crystal & space group & method & result \\
\hline
Pd₃Ir₂Ti₄ & C2/m & r2SCAN & N(EF) 0.80 per eV per atom \\
V4Mn2Fe3 & P-3m1 & r2SCAN & volume-normalized absorption cross section of a small nanosphere in water (400–700 nm) 11 μm²/μm³; volume-normalized absorption cross section of a small nanosphere in water (700–1350 nm) 4.7 μm²/μm³ \\
GaScSr₂Te₅ & Cmc2₁ & r²SCAN+rVV10 & E(VB) − E(VB−1) 0.00 eV \\
Sc2SiSe & Cmcm & r2SCAN & ρλ along the worst axis 45.0 ×10⁻¹⁶ Ω m² \\